Compound  Symmetry  Case  Functional  Remark  Result
Ge(100)-(2×1) surface made up of H–Ge–Ge–OH dimers with all OH groups on one side of the row  -  band of the rock of CH3 bonded to N (the lower in wavenumber of 2 such; 3 modes per cell) at the reacting site after the step O-H* + Hf(NEtMe)4 → O-Hf(NEtMe)3* + HNEtMe, lateral cell size 1.3 nm²  DFT (PBEsol)  the product may have lower forms  mean harmonic wavenumber weighted by IR intensity 1077 1/cm
HfO2 on Si(001)  -  O atom (bonded to 2 Si at 1.62 to 1.70 Å with an angle of 165°; 1.7 Å from the defect's centre; 0.1 Å into the Si from the interface) at a Si dangling bond (backed by two Si and one O) (charge -1; 0.3 Å into the Si from the interface) in a stack  r2SCAN ΔSCF on HSE06 geometries  atoms' shifts narrowly missed their lab check; one small model of the interface; includes this model's interface dipole  O 1s binding energy shift relative to the average inside the defect-free amorphous HfO2 -0.15 eV
adsorbed cyclo[CH2CH2CH2CHCH] on the Si-terminated TaSi2(10-12) surface  -  -  r2SCAN+rVV10//rev-vdW-DF2  the same calculation in rev-vdW-DF2 missed its lab check on binding energies  harmonic-oscillator adsorption free energy at 10 Pa, 200 °C 0.13 eV; harmonic-oscillator adsorption free energy at 10 Pa, 300 °C 0.41 eV; harmonic-oscillator adsorption free energy at 10 Pa, 400 °C 0.68 eV
splitting of a free GeCl4(NH3) molecule into neutral GeCl3(NH3) and Cl fragments  -  -  r2SCAN-D4//ωB97X-D3(BJ)  not checked against measurements  BDE(0 K) 3.27 eV
gas-phase dissociation Rh(OMe) → Rh + OCH3  -  -  ωB97M-V//ωB97X-D3(BJ)  not checked against measurements; a ground state's spin is unsure; an atom's spin-orbit lowering may be too small  BDE(0 K) 2.67 eV
SiO2(101) (α-cristobalite, single SiOH: 4.9 nm⁻²)  -  Ta atom (bonded to 5 F, and to O of the surface) of intact adsorbed TaF5, areal coverage of 0.61 per square nanometer  r2SCAN ΔSCF on r2SCAN+rVV10 geometries  not checked against measurements; less sure for a transition metal in a compound  Ta 4f7/2 initial-state shift vs. Ta bound to 5 F in TaF5(g) -0.39 eV
the gas-phase reaction Al(CH3)3 + cyclo[NHSiH2NHSiH2] → Al(NHSiH2NHSiH2CH3)(CH3)2  -  second reactant: a molecular model of a silazane ring of two Si; surface modeled: silicon nitride  ωB97X-D3(BJ)  -  length of the reacting Al–C bond in the first reactant 1.96 Å; MBO(Al–C) for the reacting bond in the first reactant 1.05; Hirshfeld partial charge on the Al atom of the first reactant 0.59 e
Si-for-Sc substitution at the coincidence-type interphase boundary between (111)-oriented Al3Sc and (0001)-oriented Ru  -  in place of scandium at 0.7 Å from the interface, solute coverage of one atom per 0.87 nm², 3 surface cells matched to 13, twisted by 16.1°, ruthenium under 2.7% and 2.7% strain  r2SCAN meta-GGA  not checked against measurements; an idealized interface, with no sites tried inside the Ru; the solute relaxes over 1 Å off that site  energy of the segregated solute minus that of the solute on a substitutional site in bulk Al3Sc -1.93 eV
normal Ge-Ge bond near the interface between Ge(001) and GeO2  -  1.1 Å into the Ge from interface 1, total charge +1, reaction: Ge-H-Ge → Ge-Ge + H on a nearby anion  r2SCAN meta-GGA  one path at one site in one model; more than one step, with one saddle converged; not checked against measurements  forward activation energy 1.06 eV
gas-phase reaction CoCl2(py) → CoCl2 + pyridine  -  py: pyridine  a collision-limit estimate on ωB97M(2)//PBE0-D3(BJ)  not checked against measurements  upper limit of log10 k∞ (k∞ in s⁻¹) at 200 °C 3.6; upper limit of log10 k∞ (k∞ in s⁻¹) at 300 °C 6.0; upper limit of log10 k∞ (k∞ in s⁻¹) at 400 °C 7.7
interstitial H in amorphous In-Ga-Zn oxide (In:Ga:Zn = 2:1:2)  -  charge +1, as a hydroxyl whose O is bonded to Zn at 2.09 Å, In at 2.20 Å, In at 2.20 Å, with the next O 1.65 Å from H  r2SCAN meta-GGA  a learned potential made the glass; this method's wavenumbers just missed their lab check  ν_O-H (harmonic) 3041 1/cm; O-H bond length 0.997 Å; H Bader charge 0.61 e
gas-phase dissociative ionization e⁻ + Si(OMe)2(OtBu) → Si(OMe)2⁺ + OtBu + 2 e⁻  -  -  PBE0-D3(BJ)//ωB97X-D3(BJ)  not checked against measurements  thermodynamic energy threshold E_thr at 0 K 11.29 eV
gas-phase dissociative ionization e⁻ + Ti(OMe)3(SMe) → Ti(OMe)2(SMe)⁺ + OCH3 + 2 e⁻  -  -  r2SCAN-D4//ωB97X-D3(BJ)  not checked against measurements  thermodynamic energy threshold E_thr at 0 K 10.61 eV
amorphous InGaZnO4 (cooled at 270 K/ps)  -  Ga atom (bonded to 4 O; 3.52 Å from the defect) at an O vacancy holding one H (charge +1; as H on metal; the missing O was bonded to 1 In and 2 Ga; nearest metals Ga at 1.8 Å, Ga at 2.0 Å, In at 2.5 Å, In at 3.2 Å and Zn at 3.2 Å)  r2SCAN meta-GGA  not checked against measurements; a learned potential made the glass; includes a lasting rearrangement of the glass; without the cell's charged background, about 0.2 eV higher per unit of positive charge; with the core hole its sign may differ  initial-state Ga 1s core-level shift (CLS) from the mean Ga binding energy in the defect-free film 0.31 eV; initial-state Ga 1s core-level shift (CLS) from the same atom's binding energy in the pristine structure -0.02 eV
the reaction SiH2OH* → SiHOH* + H* on Mo(111)  -  -  harmonic transition-state theory on optB88-vdW//rev-vdW-DF2  the same calculation in rev-vdW-DF2 missed its lab check on barriers  log10 k_f(200 °C) in s⁻¹ 10.6; log10 k_f(300 °C) in s⁻¹ 11.1; log10 k_f(400 °C) in s⁻¹ 11.4; 300 °C reverse rate constant per site at unit coverages, log10(k/s⁻¹) 8.8
individual Ir adatom on Cu(110) at +3% (tensile) in-plane biaxial strain  -  -  r2SCAN+rVV10  the adatom is metastable, as it's lower once it enters or rearranges the surface  d(ad–Cu), shortest, most stable site 2.39 Å; vertical distance above the outermost atom of the clean surface, at the minimum-energy site 1.12 Å; Bader charge in the ground-state adsorption site -0.55 e; adatom local spin magnetic moment, magnitude, by Hirshfeld analysis at the energetically most favorable site 0.57 Bohr magnetons
gas-phase dissociative electron attachment e⁻ + MoCp2Me2 → MoCp2Me⁻ + CH3  -  -  r2SCAN-D4//ωB97X-D3(BJ)  not checked against measurements  thermodynamic energy threshold E_thr at 0 K 1.00 eV
amorphous HfO2 with 6.7 OH/nm²  -  reaction Ru(tmm)(CO)3 → Ru(tmm)(CO)2* + CO (Ru(tmm)(CO)3 = tricarbonyl(trimethylenemethane)ruthenium) at a full inhibitor layer of (dimethylamino)trimethylsilane (bound by SiMe3(NMe2) + H* → SiC3H9* + C2H7N; 2.5 per nm²), lateral cell area: 1.19 nm²  r2SCAN+rVV10  an unconfirmed saddle; one patch of a glass that a learned potential made  atoms-in-molecules (AIM) charge of the reacting O atom at the transition state -1.24 e; atoms-in-molecules (AIM) charge of the reacting Ru atom at the transition state 0.91 e; atoms-in-molecules (AIM) charge of the reacting C atom at the transition state 1.00 e
gas-phase dissociative ionization e⁻ + ZnMe(nBu) → ZnMe + nBu⁺ (rearranged) + 2 e⁻  -  -  ωB97M-V//ωB97X-D3(BJ)  not checked against measurements  thermodynamic energy threshold E_thr at 0 K 9.89 eV
amorphous Al2O3 with 7.2 OH groups/nm²  -  W atom (bonded to O and 4 Cl, and to O of the surface) of intact adsorbed WOCl4, areal coverage of 0.90 per square nanometer  r2SCAN on r2SCAN+rVV10 geometries  one small patch, and a learned potential made the glass; the surface is metastable, as it has a lower form; a bond of the surface opens  atoms-in-molecules (AIM) charge on W in the ground state 2.65 e
the reaction CH3CH2CH* → CH3CH2C* + H* on Al-terminated θ-CuAl2(001)  -  -  RPBE//rev-vdW-DF2  not checked against measurements  energy change of the surface reaction, each species adsorbed on its own 0.36 eV
cubic AlAs  -  Si_As center, BTE-RTA, T = 300 K, q = -1, n_def = 1e20 cm⁻³, carrier-phonon scattering not included  PBEsol (partly with r2SCAN force constants) + T-matrix and Boltzmann transport  the same calculation in r2SCAN missed its lab check on dopants that give free carriers; the defect's scattering is probably a little low  phonon frequency at 50% cumulative lattice thermal conductivity 1.7 THz; phonon mean free path Λ corresponding to a normalized cumulative thermal conductivity of 50% 340 nm
a-In–Ga–Zn–O with cation ratio In:Ga:Zn = 3:1:2  -  In atom (bonded to 5 O at 2.07 to 2.23 Å) (the lower in coupling of 2 such), no defects, quench #2  LAK on r2SCAN geometries  such values missed their lab check, which had only other elements; a learned potential made the glass  ¹¹⁵In nuclear quadrupole coupling constant (C_Q) -244 MHz
Ruddlesden–Popper (RP) compound Sr3Ti2O7  -  stress-free, space group I4/mmm, the ideal Ruddlesden-Popper cell's axes a ≤ b, single domain at 0 K and fixed strain  r2SCAN+rVV10 with PBEsol's Born charges and ε∞  this method missed its lab check  effective k value along b over ±1 MV/cm 113; induced dielectric polarization P_ind (E ∥ b, 1 MV/cm) 9.93 μC/cm2; stored energy density at 1 MV/cm along the b axis 4.53 J/cm³
cyclo[C(CH2CH3)(SiH2)CHCHCHCH]* dissociation to (EtCp)* and SiH2* over Ru/Si-terminated RuSi(110) in the CsCl structure  -  -  rev-vdW-DF2  this method missed its lab check  E_TS − E_IS, with the adsorbed reactant as initial state 1.01 eV
gaseous TaH2F3⁻  -  doublet, anion of: trifluorodihydridotantalum  ωB97X-D3(BJ)  -  Ta Hirshfeld charge 0.35 e; net charge on each H atom from Hirshfeld population analysis -0.21 e; least positive Hirshfeld partial charge among the fluorine atoms -0.35 e; maximum Hirshfeld atomic charge q_max(F) -0.29 e; spin population (Hirshfeld) of the tantalum atom 0.87; Hirshfeld spin on each H 0.05
the reaction AlClI3* → AlI3* + Cl* on Al/Co-terminated CoAl(110)  -  -  RPBE//rev-vdW-DF2  this method puts whole depositions too far uphill; an adsorbate has partly split  energy change of the surface reaction, each species adsorbed on its own -0.89 eV
Al6Re  #63  Re_Al center, Al(8f)  r2SCAN + defect scattering theory  not checked against measurements; only the initial slope, as a whole at.% may add far less  Δρ_0,avg/c in the dilute limit 97.4 μΩ cm per at.%; dρ_0,a/dc (c → 0) 142 μΩ cm per at.%; b-axis residual resistivity per atomic percent in the dilute limit 80.7 μΩ cm per at.%; Δρ_0,c per at.% in the dilute limit 69.6 μΩ cm per at.%
ZrO2(-111) (monoclinic, fluorinated surface, 18.0 F/nm²)  -  ligand transfer F* + Hhfac → hfac* + HF, which hands hfac to a top Zr atom (originally bonded to 5 F and 3 O), lateral cell area of 1.33 nm²  r2SCAN+rVV10  not checked against measurements; includes a rearrangement after desorption; the starting site has a lower form; the surface is metastable, as it has a lower form  energy to desorb the gaseous product -0.48 eV
an adlayer of CH2CHCH2 on Co/Si-terminated CoSi2(110)  -  1.21 nm² cell  rev-vdW-DF2  lies above a mixture of thinner and denser layers in rev-vdW-DF2  work function at an adsorbate density of 4.1 nm⁻² 3.75 eV; average Bader charge per adsorbate at a coverage of 4.1 nm⁻² -0.82 e; work function at an adsorbate density of 5.8 nm⁻² 4.03 eV; average Bader charge per adsorbate at a coverage of 5.8 nm⁻² -0.74 e
bare Ru(0001) versus amorphous SiO2 with 4.1 OH per nm²  -  initial uptake of AlCl3 with no inhibitor, precursor at 10 Pa  transition-state theory on r2SCAN+rVV10 (no better than guessing on published processes)  this method missed its lab check on sticking probabilities; first steps on ideal surfaces, not a film's selectivity; one patch of a glass that a learned potential made; the reference surface relaxed to a lower form; the slab has a lower form; this approach missed its lab check on selectivity; uptake on Ru(0001) may be too high; uptake on SiO2 may be too high  orders of magnitude by which uptake on Ru(0001) is faster than on SiO2 at 150 °C 0.0; orders of magnitude by which uptake on Ru(0001) is faster than on SiO2 at 250 °C 0.0; orders of magnitude by which uptake on Ru(0001) is faster than on SiO2 at 350 °C 0.0
stack of MoS2, MoS2 and WS2 (bottom to top) in AbA BcB AbA stacking  -  stacking listed bottom to top, anions in uppercase, layers strained to a common in-plane lattice constant  r2SCAN+rVV10  not checked against measurements  lattice constant 3.172 Å; in-plane biaxial strain of the MoS2 layer 0.02 %; in-plane biaxial strain of the WS2 layer -0.04 %; interlayer adhesion energy per interface 21.99 meV/Å^2; potential step ΔV (upper minus lower vacuum) 30.9 mV; 2D polarization P_z (+z upward, normal to the layers) 0.274 pC/m